* amorphous form of In$_{2}$O$_{3}$, In atom (bonded to 6 O; 2.63 Å from the defect) at interstitial H (charge -1; as a hydroxyl; nearest metals In at 2.5 Å, In at 2.6 Å, In at 2.8 Å, In at 2.8 Å and In at 3.0 Å): HSE06 on r2SCAN geometries (remark: such values missed their lab check, which had only other elements; a learned potential made the glass; it may ionize in a larger cell; metals trap two of the electrons, and in HSE06 such forms are almost never as stable as charge +1; includes a lasting rearrangement of the glass) quadrupole coupling C_Q of ¹¹⁵In -217 MHz
* amorphous In-Zn-O with In:Zn = 2:1, In atom (bonded to 5 O at 2.06 to 2.14 Å), quenched, defect-free, sample ID 3: r2SCAN (remark: such values missed their lab check, which had only other elements; a learned potential made the glass) quadrupole coupling C_Q of ¹¹⁵In 171 MHz, field-gradient asymmetry η 0.75
* amorphous In-Ga-O with In:Ga = 1:2, In atom (bonded to 6 O; 3.51 Å from the defect) at an O vacancy (charge +2; the missing O was bonded to 2 In and 1 Ga; nearest metals Ga at 2.2 Å, In at 2.5 Å, Ga at 2.5 Å, In at 2.9 Å and In at 3.5 Å): HSE06 on r2SCAN geometries (remark: such values missed their lab check, which had only other elements; a learned potential made the glass) quadrupole coupling C_Q of ¹¹⁵In -126 MHz
* amorphous multicomponent oxide with In, Ga and Zn cations in a mole ratio of 2:1:3, In atom (bonded to 5 O at 2.08 to 2.21 Å), quenched, defect-free, sample ID 7: r2SCAN (remark: such values missed their lab check, which had only other elements; a learned potential made the glass) quadrupole coupling C_Q of ¹¹⁵In 217 MHz, field-gradient asymmetry η 0.09
* amorphous In-Ga-Zn oxide (In:Ga:Zn = 5:1:6), In atom (bonded to 5 O; 2.97 Å from the defect) at an O vacancy holding one H (charge -1; as H on metal; the missing O was bonded to 3 In and 1 Ga; nearest metals In at 2.2 Å, In at 2.6 Å, Ga at 2.7 Å, In at 2.8 Å and In at 3.3 Å): HSE06 on r2SCAN geometries (remark: such values missed their lab check, which had only other elements; a learned potential made the glass; it may ionize in a larger cell; metals trap two of the electrons, and in HSE06 such forms are almost never as stable as charge +1) quadrupole coupling C_Q of ¹¹⁵In -237 MHz
* amorphous In-Ga oxide (In:Ga = 3:1), In atom (with a share of the trapped electrons; neighbours O at 2.15, 2.17, 2.21 and 2.27 Å; nearest metal In at 3.02 Å; 1.74 Å from the defect) at an O vacancy holding one H (charge -1; as H on metal; the missing O was bonded to 4 In; nearest metals In at 1.7 Å, In at 2.3 Å, In at 2.4 Å, In at 2.7 Å and In at 3.2 Å): LAK on r2SCAN geometries (remark: such values missed their lab check, which had only other elements; a learned potential made the glass; it may ionize in a larger cell; metals trap two of the electrons, and in HSE06 such forms are almost never as stable as charge +1) quadrupole coupling C_Q of ¹¹⁵In -228 MHz, field-gradient asymmetry η 0.68
* amorphous form of InGaZnO$_{4}$, In atom (bonded to 6 O; 3.56 Å from the defect) at interstitial H (charge +1; as a hydroxyl; nearest metals Ga at 2.6 Å, In at 2.7 Å, In at 2.7 Å, Ga at 3.0 Å and Zn at 3.4 Å): r2SCAN (remark: such values missed their lab check, which had only other elements; a learned potential made the glass; includes a lasting rearrangement of the glass) quadrupole coupling C_Q of ¹¹⁵In 80 MHz, field-gradient asymmetry η 0.71
* amorphous multicomponent oxide with In, Ga and Zn cations in a mole ratio of 4:1:1, In atom (bonded to 6 O; to 5 O without the defect; 3.54 Å from the defect) at interstitial H (charge +1; as a hydroxyl; nearest metals Zn at 2.5 Å, In at 2.6 Å, In at 2.6 Å, In at 3.3 Å and Zn at 3.4 Å): LAK on r2SCAN geometries (remark: such values missed their lab check, which had only other elements; a learned potential made the glass; the sign means little, as η is near 1) quadrupole coupling C_Q of ¹¹⁵In 223 MHz
* amorphous In-Ga-O with In:Ga = 1:1, In atom (bonded to 4 O; to 5 O without the defect; 2.69 Å from the defect) at an O vacancy holding two H (charge +2; as one H on metal and a hydroxyl; the missing O was bonded to 3 In and 1 Ga; nearest metals In at 2.0 Å, In at 2.2 Å, Ga at 2.4 Å, In at 2.8 Å and In at 3.8 Å): HSE06 on r2SCAN geometries (remark: such values missed their lab check, which had only other elements; a learned potential made the glass) quadrupole coupling C_Q of ¹¹⁵In 329 MHz
* amorphous multicomponent oxide with In, Ga and Zn cations in a mole ratio of 1:4:1, In atom (bonded to 6 O at 2.12 to 2.24 Å), quenched, defect-free, sample ID 8: HSE06 on r2SCAN geometries (remark: such values missed their lab check, which had only other elements; a learned potential made the glass) quadrupole coupling C_Q of ¹¹⁵In -61 MHz
* amorphous In-Ga-Zn oxide (In:Ga:Zn = 3:1:1), In atom (bonded to 6 O; 3.33 Å from the defect) at interstitial H (charge +1; as a hydroxyl; nearest metals In at 2.4 Å, Zn at 2.6 Å, In at 2.6 Å, In at 2.9 Å and Ga at 3.0 Å): LAK on r2SCAN geometries (remark: such values missed their lab check, which had only other elements; a learned potential made the glass; the sign means little, as η is near 1) quadrupole coupling C_Q of ¹¹⁵In -120 MHz
* amorphous multicomponent oxide with In, Ga and Zn cations in a mole ratio of 3:2:1, In atom (bonded to 5 O; to 6 O without the defect; 2.57 Å from the defect) at an O vacancy holding one H (charge +1; as H on metal; the missing O was bonded to 2 In and 2 Ga; nearest metals Ga at 1.8 Å, Ga at 2.1 Å, In at 2.5 Å, In at 2.6 Å and In at 3.6 Å): HSE06 on r2SCAN geometries (remark: such values missed their lab check, which had only other elements; a learned potential made the glass) quadrupole coupling C_Q of ¹¹⁵In 370 MHz